DFT results

At the revPBE+D3(BJ) level, cubic calcium fluoride (space group Fm-3m) (+3% uniaxial strain along [001]) shows an energy relative to the unstrained cell of 5.337 meV/atom and a uniaxial stress, positive in tension of 3.951 GPa.

According to PET-MAD-S 1.6 (machine-learned potential), orthorhombic TiZrSi4 (space group Amm2) (+1% biaxial strain in the (001) plane) has an energy relative to the unstrained cell of 2.811 meV/atom and a mean in-plane stress, positive in tension of 2.865 GPa.

At the PET-OMAD-S (machine-learned potential) level, MgPbBi2 (space group P4/mmm) (-2.4% biaxial strain in the (001) plane) shows an energy relative to the unstrained cell of 3.469 meV/atom and a mean in-plane stress, positive in tension of -0.741 GPa.

At the PBE level, rhombohedral Cd7S5Se2 (space group R3m) (-4.5% biaxial strain in the (0001) plane, other dimensions held) shows an energy relative to the unstrained cell of 44.45 meV/atom and a mean in-plane stress, positive in tension of -6.314 GPa.